Calculated properties

* FeTi2O5 [P-1], S substituting for O (next to 2 Fe and 2 Ti), 1 in 20: CAM-B3LYP calculated electronic gap between occupied and empty levels 4.903 eV, total spin moment m_s of the cell 0.000 Bohr magnetons, maximum local spin moment 3.534 Bohr magnetons
* trigonal AlIn₂N₃ [P3m1], neutral vacant indium site (site 2 of 4), 36-atom supercell, elemental reference states: LDA (remark: doubtful: it includes the strain energy of another functional's geometry) E_f 6.9 eV
* tetragonal AlInCu₂Te₄(100) [I-4], 12.2 Å thick layer: HSE ionization potential (IP) 5.2 eV
* ScZnIn2 [Cmcm], (001) surface, 7.4 Å film: GGA-PBEsol electron work function 4.0 eV